Computed values

DFT-PBE predicts that a sheet of ZnCdCl4 has an electron affinity of 3.58 eV.